LDA predicts that Ge₂SbGaTe₂Se₃ in P3m1 (remark: doubtful: it includes the strain energy of another functional's geometry) has an energy of mixing from Ge2SbGaTe5 and Ge2SbGaSe5 in the P3m1 structure of 17.02 meV/atom.